Calculated properties

Task: estimate the HISS result for Hf5TaC2 (P3m1).
Answer: density of states within about 0.4 eV of the Fermi level 0.523 states/eV per atom